Simulation summary

Crystal, Symmetry, Theory, Ratio of absorption cross-section to particle volume for a small sphere suspended in water at wavelengths of 400 to 700 nm [μm²/μm³], Ratio of absorption cross-section to particle volume for a small sphere suspended in water at wavelengths of 700 to 1350 nm [μm²/μm³]
Ge2 Rh1 Y1, No. 71, r²SCAN, 14, 6.6
Ag2 In3 Sn4, No. 12, r²SCAN, 8.1, 1.7
Y2SnN, P63/mmc, r²SCAN, 20, 5.6
Hf3 Sc1 Ti2, No. 189, r²SCAN, 12, 4.4
Cr2 Ir2 Ni1, No. 12, r²SCAN, 8.5, 2.3
Al6 Sc2 Zr1, No. 191, r²SCAN, 11, 5.8
Cr1 Ge1 Rh2, No. 139, r²SCAN, 9.0, 2.1
Hf3 In3 Nb2, No. 71, r²SCAN, 13, 4.4
Hf3Rh5, Cmmm, r²SCAN, 12, 4.5
Cu4 Mg5 Rh1, No. 123, r²SCAN, 18, 2.7
Ga4 La2 Rh3 Zn1, No. 115, r²SCAN, 21, 5.6
Ge2 Sr1 Zn2, No. 139, r²SCAN, 19, 4.4
Ba2 P2 Pd1, No. 12, r²SCAN+rVV10, 14, 8.0
YNi2Si3, I4/mmm, r²SCAN, 15, 7.6
Au1 Cu1 P1 Sr1, No. 129, r²SCAN, 26, 8.6
Ca5 Pt3, No. 140, r²SCAN, 27, 7.3